{"formula": "Sr4Bi3", "sg": "I-43d", "case": "face: (1 0 0)", "xc": "r²SCAN+rVV10", "remark": "with most of the surface rearranged", "average surface energy of the equilibrium crystal shape [J/m^2]": 0.64, "flatness of the crystal's equilibrium form": 1, "Wulff shape elongation": 1, "ECS sphericity": 0.98, "5 nm particle formation energy [eV per atom]": -0.917, "relative area of the {100} form in the equilibrium morphology [%]": 8}